First-principles data

We ran r²SCAN with the gap of HSE06, with independent particles on Zn2SnO4 (space group P4122) and found that its largest principal refractive index in the long-wavelength limit is 1.93 and its E0 (Wemple-DiDomenico model) is 9.3 eV.

When NbMo7 (space group P4/mmm) is calculated with r2SCAN meta-GGA, the net magnetization is 0.0 μB/atom.

We ran r2SCAN meta-GGA on the (101) face of Zr2Co3Ge4 (space group Cmce) and found that its E_surf is 1.4 J/m².

We ran HSE06 with independent particles on MgTeO4 (space group P2/c) and found that its Abbe number from the HSE06 band structure is 36.4, its ε∞ (HSE06-IPA) is 3.43 and its α_HSE06(193 nm) is 20.42 per μm.

When Zr2Se3 (space group R-3) is calculated with r²SCAN, for the best-conducting or the mean polarisation (remark: above a zero of ε1 at 1.46 eV that is too damped to count), the lowest plasmon energy (best-conducting or mean polarization) is 18.83 eV.

We ran HSE06 with spin-orbit coupling where it matters, at 300 K on BaZnBe2O4 (space group P-62c) (carriers: electrons) and found that its HSE06 electron DOS mass is 0.58 m_e.

We ran DFT (PBEsol) on the (010) surface of Nb4Cr2Si5 (space group Ibam) (no spin) and found that its work function Φ is 4.3 eV.

When melilite-type Na2ZnV2O7 is calculated with HSE06 hybrid DFT, the calculated lowest direct bandgap is 4.89 eV.

When TlCrO3 (space group Pnma) is calculated with r²SCAN+U+rVV10, the maximum phonon frequency ω_max at the Gamma point (no NAC) is 653 cm^-1, the IR intensity ratio I_max/ΣI is 16 %, the IIR of the most intense line is 702 km/mol per formula unit and the total integrated infrared absorption intensity per unit volume is 77.77 km/mol per Å³.

When AgZnGaTe3 (space group C222_1) (bands: hse06, direction: fastest, kelvin: 300, field: 20, length: 50) is calculated with ensemble Monte Carlo (on r²SCAN's valleys corrected by HSE06), the peak drift velocity vp of electrons is 1.30 10⁷ cm/s, the applied field needed to bring electrons to 90% of their highest drift velocity is 6.5 kV/cm, the electric field at peak electron drift velocity is 8.6 kV/cm, the (v_peak − vd(2E_peak))/v_peak for electrons is 38 %, the electron drift velocity at 20 kV/cm is 0.699 10⁷ cm/s and the average energy per electron in an electric field of 20 kV/cm is 0.407 eV.

When Li3Zn2Sn4 (space group P6_3/mmc) is calculated with r2SCAN meta-GGA, the G-modulus is 30 GPa and the elastic modulus (E) is 73 GPa.

When Cs2AgNbSe4 (space group Fddd) is calculated with DD-r²SCANH with spin-orbit coupling, the bandgap difference (lowest direct − fundamental, DD-r2SCANH) is 0.11 eV.

We ran r²SCAN, from the optical spectrum on P-Ti3AlC and found that its plasma frequency ωp of the free electrons is 3.13 eV.

We ran r²SCAN+rVV10 on the (311) face of sulvanite Cu3NbTe4 (space group P-43m) (remark: may be polar) and found that its E_surf is 0.7 J/m².

When Zr4BN (space group Cmmm) is calculated with r2SCAN meta-GGA, the mass density is 6.19 g/cc, the energy relative to competing phases is 103 meV/atom, the atomisation energy per atom is 6.47 eV/atom and the density of states at the Fermi level is 0.72 per eV per atom.

When arsenopyrite-type RuSbS is calculated with TASK, the calculated Eg^dir − Eg (TASK) is 0.31 eV.